Computed values

Compound & Space group & Case & Theory & Defect's donor level in the relaxed hybrid, below the conduction-band bottom [eV] & Defect's acceptor level in the relaxed hybrid, above the valence-band top [eV] & Defect's deepest level in the relaxed hybrid, from the nearer band edge [eV] \\
\hline
Zn3BeTe4 & #215 & N_{Te} & HSE06's form, relaxed & 3.05 & 0.09 & 0.09 \\